compound; case; theory; remark; surface stress f_xx (x along the 5.06 Å cell edge, tensile > 0) [N/m]
polar o-phase (Pca21) Hf0.5Zr0.5O2 (010) film with 2 layers of metal ions and vacuum on both sides; c-axis polarization, alternating hafnium and zirconium planes, H2O uptake of 2 per 27 Å² per side; r2SCAN+rVV10; not checked against measurements; -1.16